With PW91, we obtain for the Mo-Ni-Ag compound Mo2NiAg (#25) a mean density of states in a window of roughly ±0.4 eV centred on EF of 0.836 states/eV per atom. With r2SCAN, we obtain for titanium tantalum niobium carbide (TiTaNbC3) (#156) a mean density of states in a window of roughly ±0.4 eV centred on EF of 0.304 states/eV per atom. Calculations on potassium lanthanum ruthenium oxide (KLaRu2O6) (#123) with MS2 yield a mean density of states in a window of roughly ±0.4 eV centred on EF of 0.455 states/eV per atom and a spin polarization ratio near the Fermi energy of 4.52 %. Calculations on ordered VTa0.5Nb0.5O4 (#115) (1 + 1 superlattice) with PBEsol yield a mean density of states in a window of roughly ±0.4 eV centred on EF of 0.500 states/eV per atom, a spin polarization ratio near the Fermi energy of 88.28 % and a maximum local spin moment of 1.710 μB. Calculations on AuBiNCl (R3m) with LDA yield a mean density of states in a window of roughly ±0.4 eV centred on EF of 0.615 states/eV per atom. With PBE, we obtain for iridium platinum cobalt silicide (IrPtCo2Si4) (#6) (2 + 2 superlattice) a mean density of states in a window of roughly ±0.4 eV centred on EF of 0.351 states/eV per atom. With r2SCAN, we obtain for ZrWSSe3 (#164) (2 + 2 superlattice) a mean density of states in a window of roughly ±0.4 eV centred on EF of 0.204 states/eV per atom. Calculations on ZrSi2CGe2 (#44) with PBEsol (remark: doubtful) yield a mean density of states in a window of roughly ±0.4 eV centred on EF of 0.402 states/eV per atom. Calculations on HfSnH4 (R-3m) with LDA yield a mean density of states in a window of roughly ±0.4 eV centred on EF of 0.242 states/eV per atom. Calculations on TaVCN (#31) (1 + 1 superlattice) with revTPSS yield a mean density of states in a window of roughly ±0.4 eV centred on EF of 0.602 states/eV per atom. With SCAN, we obtain for L12 Ni3Pt (Pm-3m) a mean density of states in a window of roughly ±0.4 eV centred on EF of 1.113 states/eV per atom, a spin polarization ratio near the Fermi energy of -70.63 % and a maximum local spin moment of 0.923 μB. Calculations on ordered InNa0.5Li0.5O (#123) (2 + 2 superlattice) with PBE (remark: doubtful: the k-mesh, or the interpolation on it, may be too coarse) yield a mean density of states in a window of roughly ±0.4 eV centred on EF of 0.198 states/eV per atom. Calculations on SrEuTl4 (P-6m2) (1 + 1 superlattice) with LDA (remark: doubtful) yield a mean density of states in a window of roughly ±0.4 eV centred on EF of 0.800 states/eV per atom and a spin polarization ratio near the Fermi energy of 59.69 %. With PBE, we obtain for ordered Hf0.5Ti0.5VCN (#123) (2 + 2 superlattice) a mean density of states in a window of roughly ±0.4 eV centred on EF of 0.594 states/eV per atom. With PBE, we obtain for SnPbGeSi (#25) (1 + 1 superlattice) a mean density of states in a window of roughly ±0.4 eV centred on EF of 0.090 states/eV per atom. Calculations on D0a MoNi3 with PBE yield a mean density of states in a window of roughly ±0.4 eV centred on EF of 0.838 states/eV per atom. With PBE+D3, we obtain for alpha-ThSi2-type LaSi2 (I41/amd) a mean density of states in a window of roughly ±0.4 eV centred on EF of 0.481 states/eV per atom. With PBEsol, we obtain for NiPtPd2Si4 (P-1) (2 + 2 superlattice) a mean density of states in a window of roughly ±0.4 eV centred on EF of 0.281 states/eV per atom. With PW91, we obtain for the Ni-Ag-Cu-Sn compound Ni2AgCuSn4 (#10) a mean density of states in a window of roughly ±0.4 eV centred on EF of 0.414 states/eV per atom. Calculations on PtRuNi2Si2Ge2 (P1) (2 + 2 superlattice) with revPBE yield a mean density of states in a window of roughly ±0.4 eV centred on EF of 0.379 states/eV per atom. Calculations on A15 InNb3 with PBE (remark: doubtful: the average over energy may be far from the value at the Fermi level itself, and can even change the other way) yield a mean density of states in a window of roughly ±0.4 eV centred on EF of 1.307 states/eV per atom. Calculations on the Ir-Pt compound IrPt (#166) (1 + 1 superlattice) with LDA (VWN) yield a mean density of states in a window of roughly ±0.4 eV centred on EF of 1.297 states/eV per atom, a polarization-averaged intraband plasma energy of 8.562 eV, an ab-plane unscreened plasma frequency of 8.399 eV, a free-carrier plasma energy in the c direction of 8.878 eV, a (ρλ)_avg over directions of 4.122 10⁻¹⁶ Ω m² and an in-plane ρ0 × λ (⊥ c) of 4.250 10⁻¹⁶ Ω m². Calculations on NbWS3Te (#156) (2 + 2 superlattice) with rev-vdW-DF2 (remark: doubtful) yield a mean density of states in a window of roughly ±0.4 eV centred on EF of 0.454 states/eV per atom. With PBEsol, we obtain for ordered Ru2ZnSn0.5Ge0.5 (#123) (2 + 2 superlattice) a mean density of states in a window of roughly ±0.4 eV centred on EF of 0.934 states/eV per atom.